Computed values

| Crystal | Space group | System | Method | Remark | Isotropic hf interaction constant a of ⁶⁹Ga [MHz] | Axial hyperfine coupling constant b of ⁶⁹Ga (with A∥ = a + 2b) [MHz] |
|---|---|---|---|---|---|---|
| wurtzite GaN | P63mc | Ca on Ga's site next to In on Ga's site, charge +1, spin 1, about Cs symmetry, nucleus: Ga with 4 N at 1.91 to 1.99 Å, 1.99 Å from the atom with the most spin, mean of 2 alike | DD-PBE0 on HSE06 geometries | the isotropic part lacks core polarization | -40.4 | 0.91 |